Simulation summary

reaction Mo(CH2CHCH2)4(g) + (CH3)2NNH2(g) → Mo(s) + 11/3 CH3CHCH2(g) + CH3NCH2(g) + HCN(g); RPBE//rev-vdW-DF2 (remark: this method missed its lab check, putting depositions too far uphill); ΔE_rxn (electronic): -1.76 eV; Gibbs free energy of reaction at 200 °C and 1 bar partial pressure of each gas: -5.53 eV; Gibbs free energy of reaction at 300 °C and 1 bar partial pressure of each gas: -6.25 eV; Gibbs free energy of reaction at 400 °C and 1 bar partial pressure of each gas: -6.96 eV